DFT results

saddle point for the gas-phase ScBr3 + H → ScBr2 + HBr abstraction reaction, on the S = 1/2 spin surface | ωB97X-D3(BJ) | Sc-Br distance (breaking bond): 2.74 Å | Sc-Br Mayer bond order (breaking bond): 0.40 | H-Br distance (forming bond): 1.44 Å | H-Br Mayer bond order (forming bond): 0.89
gas-phase ligand exchange between ScBr3 and Si2H6 to form ScHBr2 and SiH3SiH2Br | ωB97X-D3(BJ) | Sc-Br distance (reacting bond in the first reactant): 2.41 Å | Sc-Br Mayer bond order (reacting bond in the first reactant): 1.12 | Hirshfeld charge on the Sc in the first reactant: 0.59 e | Si-H distance (reacting bond in the second reactant): 1.49 Å | Si-H Mayer bond order (reacting bond in the second reactant): 0.95 | Hirshfeld charge on the Si at the reaction site in the second reactant: 0.2 e
reactant-side complex on the gas-phase abstraction pathway from ScBr3 + H to ScBr2 + HBr, spin-1/2 state | ωB97X-D3(BJ) | Sc-Br distance (bond that the reaction breaks): 2.50 Å | Sc-Br Mayer bond order (bond that the reaction breaks): 0.84 | H-Br distance (bond that the reaction forms): 1.99 Å | H-Br Mayer bond order (bond that the reaction forms): 0.30
an intermediate of the gas-phase ligand exchange ScBr3 + AlCl3 → ScBr2Cl + AlBrCl2, singlet, with both the old and the new bonds | ωB97X-D3(BJ) | Sc-Br distance (bond that the reaction breaks): 2.59 Å | Sc-Br Mayer bond order (bond that the reaction breaks): 0.64 | Al-Cl distance (bond that the reaction breaks): 2.25 Å | Al-Cl Mayer bond order (bond that the reaction breaks): 0.70 | Sc-Cl distance (bond that the reaction forms): 2.45 Å | Sc-Cl Mayer bond order (bond that the reaction forms): 0.61